Task: estimate the optB88-vdW//rev-vdW-DF2 result for CH₃OH/NiSi(010) (Ni/Si-terminated, axis convention b < a < c) (remark: the same calculation in rev-vdW-DF2 missed its lab check).
Answer: adsorption energy (negative if bound) -0.86 eV and formation energy (against CH4(g), H2O(g) and H2(g)) 0.29 eV

Q: What does PBEsol (partly with r2SCAN force constants) + T-matrix and Boltzmann transport give for a W substitutional on Ge (W_Ge) in zinc blende Ge₀.₅Si₀.₅ (ordered model, neutral, 2 unpaired electrons, 1e20 defects/cm³, 300 K, relaxation-time approximation) (remark: the same calculation in r2SCAN missed its lab check; leaves out scattering by the defect's spin or reorientation; from a small supercell, whose images affect the defect strongly; the real, disordered material conducts heat much less well)?
A: The phonon frequency (below which 50% of the heat is carried) is 1.2 THz and the phonon mean free path (below which 50% of the heat is carried) is 780 nm.

Q: What does HSE06 (partly with r2SCAN force constants) + T-matrix give for a Na substitutional on Si (Na_Si) in 4H-carborundum in P6₃mc (4H polytype, quasi-cubic (k) Si site, neutral, 3 unpaired electrons) (remark: not checked against measurements; leaves out scattering by the defect's spin or reorientation; the change in the bonds probably reaches beyond the atoms calculated; from a small supercell, whose images affect the defect strongly)?
A: The resonant phonon-scattering frequency is 5.1 THz.

Q: What does HSE06 (relaxed in HSE06) give for interstitial O in amorphous In-Ga-Zn oxide (In:Ga:Zn = 2:1:3) (at a site where it rests at charge 0 as a peroxide ion, with O bonded to Zn at 1.95 Å, Zn at 1.97 Å, Zn at 2.43 Å, and O bonded to Zn at 1.95 Å, In at 2.22 Å) (remark: a learned potential made the glass; not checked against measurements, and a related check on crystals missed; one site in one model; a lower form of another sort isn't counted)?
A: The transition level below conduction band (0/-1) is 0.03 eV, the transition level below conduction band (-1/-2) is 1.45 eV, the transition level above valence band (0/-1) is 2.26 eV and the transition level above valence band (-1/-2) is 0.83 eV.